First-principles data

Within rev-vdW-DF2, CO2 adsorbed on Ru(10-15) precovered with 8.9 O per nm² (1.35 nm² cell) (remark: the search may have missed a lower arrangement of the layer) is found to have a net Bader charge of the adsorbate of 0.01 e, a work-function difference between the surface with and without the adsorbate of -0.21 eV and a wavenumber of the stiffest harmonic adsorbate mode of 2326 cm^-1.